PET-MAD-S 1.6 (machine-learned potential) predicts that LiCdIn₂ in F-43m, cubic (remark: without LO-TO splitting) has an ω_max(Γ) of 199 cm⁻¹. PET-MAD-S 1.6 (machine-learned potential) gives GeSc₂Te₄ in I-4m2, tetragonal (remark: without LO-TO splitting) an ω_max(Γ) of 219 cm⁻¹. PBE gives GaAl₃N₄ in P-43m, cubic ((001) biaxial strain, ε = +2%) (remark: without LO-TO splitting) an ω_max(Γ) of 683 cm⁻¹. PBEsol gives KScO₂ in R-3m, rhombohedral (+3% strain along the [1-100] axis, no transverse cell relaxation) (remark: without LO-TO splitting) an ω_max(Γ) of 505 cm⁻¹.